Computed values

The (331) surface of D03 NiFe₃ was studied in r2SCAN meta-GGA, where its surface energy γ equals 2.50 J m-2.